First-principles data

Zr2RuSi3 [P63/mmc] | vdW-DF3-opt1 | density of states within about 0.4 eV of the Fermi level: 0.569 states/eV per atom
Co2Ag3Cu3 [Amm2], [010], [001] shear strain component = +3% | PBEsol | density of states within about 0.2 eV of the Fermi level: 1.014 states/eV per atom | spin polarisation near the Fermi level: -70.75 % | largest spin moment on one atom: 1.540 μB | energy relative to the unstrained cell: 2.828 meV/atom | shear stress: 2.288 GPa